Calculated properties

Calculations on a neutral vacancy on the germanium sublattice (V(Ge)) (site 1 of 2) in monoclinic MgZnGe3O8 (Cm) (26-atom supercell, elemental reference states) with PET-OMat-S (machine-learned potential) yield a formation enthalpy of 9.47 eV.
With LDA, we obtain for a neutral vacancy on the germanium sublattice (V(Ge)) (next to 2 Si and 2 Sn) in triclinic Sn5Ge3Si4 (P1) (24-atom supercell, elemental reference states) (remark: doubtful) a formation enthalpy of 1.24 eV.